crystal & symmetry & case & theory & remark & surface energy [J m⁻²] \\
\hline
rocksalt PbS(1 1 0) & - & - & r2SCAN+rVV10 & - & 0.47 \\
MgNiIr & Imma & (013) surface & DFT-r2SCAN & - & 1.92 \\
SbXe8I7F56 & I4 & (100) surface & r2SCAN+rVV10 & - & 0.21 \\
PdHf$_{14}$ZrO$_{32}$($\bar{3}$ 1 1) & P1 & - & DFT-r2SCAN & may be polar & 1.45 \\
Sc3Bi2Te & P-3m1 & (10-13) surface & DFT-r2SCAN & - & 0.54 \\
NiSbSe(1 0 0) & P2$_1$3 & no spin & DFT-r2SCAN & - & 0.51 \\
La$_4$Bi$_2$S$_9$(0 0 1) & Pnma & - & r2SCAN+rVV10 & - & 0.81 \\
Sr(OH)I(2 0 1) & Pnma & - & DFT-r2SCAN & - & 0.28 \\
CaCu$_3$MnRu$_3$O$_{12}$(02$\bar{2}$1) & R$\bar{3}$ & - & DFT-r2SCAN & - & 1.42 \\
SrMo$_3$Te$_3$(12$\bar{3}$0) & P6$_3$/m & - & r2SCAN+rVV10 & - & 0.59 \\
NaNdPt$_4$(3 1 1) & F$\bar{4}$3m & - & r2SCAN+rVV10 & - & 1.75 \\
HgAlI$_4$(1 1 1) & P$\bar{1}$ & - & r2SCAN+rVV10 & - & 0.19 \\
C16 Zr2Ni & I4/mcm & (112) surface, no spin & DFT-r2SCAN & - & 1.95 \\
In$_2$HfS$_3$(2 0 $\bar{1}$) & P2$_1$/m & - & DFT-r2SCAN & - & 0.11 \\
Cd$_4$BeTe$_5$(2 1 0) & I$\bar{4}$ & - & DFT-r2SCAN & - & 0.29 \\
Cu3Se2 & P-421m & (201) surface & DFT-r2SCAN & - & 0.46 \\